Simulation summary

compound & space group & system & theory & remark & result \\
\hline
wet-etch step in which H$_3$PO$_4$ in water breaks the Si-O bond of the SiO$_2$ cluster model SiF$_3$-OSiH$_3$ & - & no further explicit waters, etchant at 1 mol/L, associative path & PBE0-D3(BJ)/SMD//B3LYP-D4 & this method missed its lab check; the change with temperature is unreliable & log10 of the Eyring rate per bond in s⁻¹ (80 °C, 1 mol/L of etchant) 3.0; log10 of the Eyring rate per bond in s⁻¹ (160 °C, 1 mol/L of etchant) 3.2 \\
reaction of SiH$_2$I$_2$ with SiH$_2$Cl$_2$ to form SiHCl$_2$SiHI$_2$ and H$_2$ in the gas phase & - & - & ωB97M-V//ωB97X-D3(BJ) & - & Eckart tunneling factor at the highest transition state (100 °C) 3.5; Eckart tunneling factor at the highest transition state (200 °C) 2; Eckart tunneling factor at the highest transition state (300 °C) 1.6; Eckart tunneling factor at the highest transition state (400 °C) 1.4 \\
freestanding (100)-oriented ZrO$_2$ thin film 6 cation layers thick, cut from the ferroelectric orthorhombic Pca2_1 phase & - & polar c axis, 1×2 surface cell (51 Å²), unpassivated, 2 Lu_Zr + 1 V_O per cell, Lu in the surface cation layer & r²SCAN on r²SCAN+rVV10 geometries & not checked against measurements; the doped film is only metastable & solution energy (taking up bixbyite Lu2O3 and giving off monoclinic ZrO2) 0.337 eV per Lu; change on doping in the vacuum-level step (face near the dopants minus far face) -0.55 eV \\
solid Ni(C8H16N3S2)2 (C8H16N3S2 has SMILES CCN(CC)C([S-])=NC(=S)N(C)C) & - & P21/c molecular crystal with 2 formula units in the primitive unit cell & rev-vdW-DF2 & this method missed its lab check on differences between like compounds; probably too high, as the crystal has no thermal expansion or disorder; a very soft mode may overstate the entropy and pressure & sublimation entropy at 298 K and 1 bar 321 J/(mol K) \\
cubic MgO & Fm$\bar{3}$m, no. 225 & interstitial Zn atom (Zn$_{i}$), neutral charge state & r²SCAN + T-matrix & not checked against measurements & lowest resonant phonon-scattering frequency (sharp or broad, from the scattering phase shifts) 3.0 THz \\
(111)-oriented germanium in which every top surface atom carries one H atom & - & etch step Cl2(g) → Cl (on a further Ge) + Cl (on the site's neighbour Ge), with the surface's Ge-Ge and Ge-Ge parted, and Ge-H formed (the first reaction of Cl2 near the Ge-Ge back bond of (*Ge)3GeH), periodic slab with a lateral area of 1.25 nm² & r²SCAN+rVV10 & its k-points omit Γ, so the gap may be too wide & calculated gap of the thin slab with its surface states (before the step) 1.48 eV; calculated gap of the thin slab with its surface states (at the transition state) 0.17 eV; calculated gap of the thin slab with its surface states (with the products adsorbed) 0.85 eV \\
Ru(10$\bar{1}$0) surface carrying 6.5 adsorbed sulfur atoms per nm², with no termination before adsorption & - & removal of one surface atom as Ru(g), lateral cell area of 0.92 nm² & rev-vdW-DF2//r²SCAN+rVV10 & not checked against measurements; an upper bound; r2SCAN+rVV10's magnetism here may be an artefact & removal energy (at the easiest site found, with any ligands taken from the surface) 8.15 eV \\
clean Pd(111) single-crystal surface & - & ordered monolayer of the amine C4H11N (R-NH2 → RNH2*, R = butyl), coverage 3.81 molecules nm⁻², 1 per surface cell & rev-vdW-DF2 & this kind of calculation missed its lab check; r2SCAN+rVV10's magnetism here may be an artefact; such tilts were far too large & tilt of the tails from the surface normal 61 degrees \\
zinc-blende GaAs & - & S–H complex (S$_{As}$–H$_{i}$), charge 0, C3v symmetry, local vibrational mode: the 2nd highest of 4, a bend or wag of H across its bond to Ga, 2-fold degenerate & RPBE at r²SCAN's lattice & - & harmonic wavenumber (64-site cell, one k-point) 760 cm-1 \\
quartz (SiO$_2$) & P3$_2$21, no. 154 & B–Hf complex (B$_{Si}$–Hf$_{Si}$), charge state 0, total spin 1/2, approximate point group C1 & PBEsol on HSE06 geometries & - & net spin on all the B atoms -0.01 electrons; net spin on all the Hf atoms 0.01 electrons; net spin on all the O atoms 1.00 electrons; net spin on all the Si atoms 0.00 electrons \\
BiSbTe3 & P2/m & Ir on Bi's site, an ordered alloy, in the growth that favours it most, with chemical potentials relative to the elements of -1.13 eV for Ir and -0.67 eV for Bi & r²SCAN+rVV10 with HSE06 band edges & an unsure finite-size correction; not checked against measurements & formation energy with Fermi level at valence band top (charge 0) 1.19 eV; formation energy with Fermi level in mid gap 1.19 eV \\
cubic CoSi & P2$_1$3, no. 198 & P at a vacancy trap on the Co sublattice, 6 Co and 4 Si neighbouring P, after migration of one Si from its own sublattice to that of Co & r2SCAN & - & shortest P-Co distance 2.21 Å; shortest P-Si distance 2.43 Å; distance of P from the nearest ideal Si site (a vacated one) 0.12 Å \\
wurtzite AlN & P63mc & interstitial N next to interstitial N, charge -1, C1 symmetry, atom: the other of the defect's two N, with 2 N and 2 Al as neighbours & r2SCAN & the defect has a further local mode, which wasn't calculated & single-atom (Einstein) wavenumber (stiffest axis, with all other atoms held) 1003 cm-1; single-atom (Einstein) wavenumber (middle axis, with all other atoms held) 868 cm-1; single-atom (Einstein) wavenumber (softest axis, with all other atoms held) 447 cm-1 \\
gaseous B(NMe3) & - & name: (trimethylamine)boron & G0W0@ωB97X-D3(BJ)//ωB97X-D3(BJ) & not checked against measurements & binding energy of occupied level 7 (counted from the highest, with levels of like energy grouped) 14.4 eV; binding energy of occupied level 8 (counted from the highest, with levels of like energy grouped) 15.3 eV; binding energy of occupied level 9 (counted from the highest, with levels of like energy grouped) 17.2 eV; binding energy of occupied level 10 (counted from the highest, with levels of like energy grouped) 18.2 eV; binding energy of occupied level 11 (counted from the highest, with levels of like energy grouped) 21.3 eV; binding energy of occupied level 12 (counted from the highest, with levels of like energy grouped) 24.1 eV \\
O$_3$ adsorbed on the (111) surface of Rh precovered with 2.5 Me-amd per nm² & - & 1.57 nm² cell, Me-amd: N,N'-dimethylacetamidinate & rev-vdW-DF2 & includes a transfer of charge that depends on the cell, and is probably overstated; an adsorbed state may be short-lived; only a state on top of the layer, and a chemisorbed one may have been missed; it may split as it lands & longest O-O bond length within the adsorbate 1.34 Å \\
amorphous Ga-Zn oxide (Ga:Zn = 2:1) & - & O atom (bonded to 1 Ga and 3 Zn; 3.38 Å from the defect) at an O vacancy (charge 0; the missing O was bonded to 2 Ga and 2 Zn; nearest metals Zn at 2.1 Å, Ga at 2.2 Å, Ga at 2.2 Å, Zn at 2.3 Å and Ga at 3.5 Å) & HSE06 on r²SCAN geometries & such values missed their lab check; a learned potential made the glass; the sign means little, as η is near 1 & quadrupole coupling C_Q of ¹⁷O 1.29 MHz \\
one Hf atom on free-standing monolayer 1T-HfSe2 with one Se vacancy in the upper face & - & where it lands from above, in a periodic sheet of 47 atoms & HSE06+rVV10 on r²SCAN+rVV10 geometries & - & highest filled level relative to the vacuum (on the atom's side) -5.01 eV; lowest empty level relative to the vacuum (on the atom's side) -4.41 eV \\
the aqueous oxidation of the Ge-Si bond of Ge(OH)3-SiH3 (a cluster model of SiGe) by H2O2 with NH3 & - & 3 further explicit waters, etchant at 1 mol/L, its parts already together, multistep oxidation & r²SCAN-D4/SMD//B3LYP-D4 & this method missed its lab check; ωB97M-V's barriers for Ge and SiGe are far above those from measured etch rates & Gibbs energy barrier at 25 °C (largest rise from the reactants or any minimum reached first) 32.5 kJ/mol; log10 of the Eyring rate per bond in s⁻¹ (25 °C, 1 mol/L of preassociated etchant) 7.1 \\
a bilayer of PtSSe (Se-Pt-S from the bottom) on ZrS2 sliding from AbC AbC to AbC BcA stacking & - & sites lettered from the bottom, anions in capitals, strained to a common lattice & HSE06-D3(BJ) on r²SCAN+rVV10 geometries & not checked against measurements & change in the electrostatic potential step (vacuum above minus below) 42.4 mV; switchable 2D polarization (half the magnitude of the change in the vertical dipole per area) 0.188 pC/m \\
wurtzite ZnO & P6$_3$mc, no. 186 & Al–Mg complex (Al$_{Zn}$–Mg$_{Zn}$), charge +1, Cs symmetry, atom: the defect's Mg, with 4 O as neighbours & r2SCAN & - & single-atom (Einstein) wavenumber (stiffest axis, with all other atoms held) 406 cm-1; single-atom (Einstein) wavenumber (middle axis, with all other atoms held) 394 cm-1; single-atom (Einstein) wavenumber (softest axis, with all other atoms held) 371 cm-1 \\
bixbyite In$_2$O$_3$ & Ia$\bar{3}$, no. 206 & Ga–N complex (Ga$_{In}$–N$_{O}$), charge 0, spin 1/2, on the In site with 6 O at a mean 2.19 Å, about C1 symmetry, nucleus: O with 3 In at 2.10 to 2.20 Å and 1 Ga at 2.25 Å, 2.69 Å from the atom with the most spin & r²SCAN on HSE06 geometries & in a test radical the isotropic part was over 25% off the all-electron value & isotropic ¹⁷O hyperfine coupling a -25.9 MHz; axial ¹⁷O hyperfine coupling b (A∥ = a + 2b) -13.5 MHz \\
amorphous 3:1:1 indium-gallium-zinc oxide & - & metal with a share of the trapped electrons at interstitial H (charge -1; with two electrons trapped on metals) & r²SCAN ΔSCF & not checked against measurements; a learned potential made the glass; without the cell's charged background, about 0.2 eV higher per unit of positive charge; most sites may ionize in a larger cell; some sites aren't minima in HSE06; some sites include a lasting rearrangement of the glass; most sites are probably less stable than at charge +1 & core-level Zn 2p binding-energy shift (relative to its element's mean in the defect-free film, mean over 8 sites where that is Zn) -0.01 eV; core-level Zn 2p binding-energy shift (relative to its element's mean in the defect-free film, lowest of 8 sites where that is Zn) -0.34 eV; core-level Zn 2p binding-energy shift (relative to its element's mean in the defect-free film, highest of 8 sites where that is Zn) 0.27 eV \\
m-ZrO$_2$ & - & Tc atom occupying a Zr lattice site (Tc$_{Zr}$), charge -3, spin 1, about C1 symmetry, nucleus: Zr with 7 O at 2.05 to 2.29 Å, 3.19 Å from the atom with the most spin & DD-PBE0 on HSE06 geometries & hardly checked against measurements for such a metal; this charge is never the stable one; the ground state is unsure; the isotropic part is numerically unsure by about 3 MHz; the isotropic part lacks core polarization & isotropic ⁹¹Zr hyperfine coupling a -6.23 MHz \\
Al(EtCp) adsorbed on Al-terminated NiAl(100) & - & - & detailed balance with unit sticking on rev-vdW-DF2 & this method missed its lab check on binding energies; an adsorbate's ring lies on the surface, and has nearly left its metal & log10 of the desorption rate constant in s⁻¹ (200 °C) -8.7; log10 of the desorption rate constant in s⁻¹ (300 °C) -3.8; log10 of the desorption rate constant in s⁻¹ (400 °C) -0.3 \\
CH$_2$CC(O)O adsorbed on the Ir(100) surface & - & - & r²SCAN+rVV10//rev-vdW-DF2 & the same calculation in rev-vdW-DF2 missed its lab check & formation energy (against CH4(g), H2O(g) and H2(g)) 3.36 eV \\
AlI$_3$ adsorbed on F-precovered (15.1 nm⁻²) Al-terminated Al$_3$Ta(110) & - & simulation cell of 1.4 nm² in the surface plane & rev-vdW-DF2 & the surface itself rearranges; the layer rearranges into a lower form than its reference; it may split as it lands; the layer has a lower arrangement that the search missed; the search may have missed a lower arrangement of the layer; may include a further rebuilding of the surface & net Bader charge on the adsorbate 0.20 e; work function change on adsorption -0.28 eV; highest harmonic wavenumber of the adsorbate 416 cm-1 \\
the transition state in the aqueous cleavage of the In-O bond of InF2(H2O)-OIn(OH)2(H2O) (a cluster model of In2O3) by acid hydrolysis with H3O⁺ & - & 3 further explicit waters, etchant at 1 mol/L, hydrolysis; at this point: In-O breaks & B3LYP-D4/C-PCM & - & magnitude of the imaginary frequency 80 cm-1 \\
underdense amorphous InGaZnO$_4$ of density 5.53 g/cm³ & - & In atom (neighbours O at 2.07, 2.09, 2.16, 2.17 and 2.21 Å; nearest metal Ga at 3.00 Å; 5.84 Å from the defect) at an O vacancy holding one H (charge 0; as H on metal; the missing O was bonded to 1 In, 1 Ga and 1 Zn; nearest metals Ga at 1.7 Å, Zn at 2.2 Å, In at 2.6 Å, Zn at 3.1 Å and Zn at 3.5 Å) & LAK on r²SCAN geometries & a learned potential made the glass; this form is never the stable one in HSE06 & net s spin on the atom (in its PAW sphere) 0.005 electrons; net p spin on the atom (in its PAW sphere) 0.003 electrons; net d spin on the atom (in its PAW sphere) 0.001 electrons \\
Sn-doped polar orthorhombic ZrO$_2$ (Pca2₁) with Sn on 6.25% of cation sites & - & (001)-oriented film at +2% biaxial strain, single Zr$_{30}$Sn$_2$O$_{64}$ special quasirandom structure, lowest unconstrained polarization-switching path found for 32 formula units & r²SCAN+rVV10 & - & volume per cation site (at the transition state) 35.10 Å³; calculated band gap (at the transition state) 4.34 eV \\
wurtzite GaN & P6$_3$mc, no. 186 & Mn atom occupying a Ga lattice site (Mn$_{Ga}$), charge state +2, 2 unpaired electrons, free-carrier scattering neglected, defect concentration 1 × 10²⁰ cm⁻³, directionally averaged & PBEsol (partly with r²SCAN force constants) + T-matrix and Boltzmann transport & the same calculation in r2SCAN missed its lab check on dopants that give free carriers; the defect's scattering is probably a little low; leaves out scattering by the defect's spin or reorientation; the change in the bonds probably reaches beyond the atoms calculated; from a small supercell, whose images affect the defect strongly & lattice thermal conductivity at 200 K 239 W/(m K); lattice thermal conductivity at 400 K 108 W/(m K); lattice thermal conductivity at 600 K 71.9 W/(m K) \\
Ni(CH$_2$CHCH$_2$)$_2$(ads) → Ni(CH$_2$CHCH$_2$)(CH$_2$CCH$_2$)(ads) + H(ads) on NiSi$_2$(111) (Si termination, Si precoverage 15.6 nm⁻²) & - & simulation cell of 1.15 nm² in the surface plane & optB88-vdW//rev-vdW-DF2 & the same calculation in rev-vdW-DF2 missed its lab check on clean surfaces' barriers; the barrier may be too low, as DFT didn't follow the whole path & activation barrier from the adsorbed reactant 1.91 eV; energy of the transition state relative to the gas-phase reactant -0.18 eV; energy of the transition state less that on the clean surface, both relative to the gas 1.35 eV \\
cubic CdTe & - & interstitial Mo atom (Mo$_{i}$) & r²SCAN+rVV10 & the spin is unsure; a lower state may be missing & unpaired electrons (charge +3) 3; unpaired electrons (charge +2) 4; unpaired electrons (charge +1) 5; local moment on the Mo atom (charge +3, in its PAW sphere) 2.71 μB; local moment on the Mo atom (charge +2, in its PAW sphere) 3.25 μB; local moment on the Mo atom (charge +1, in its PAW sphere) 3.65 μB \\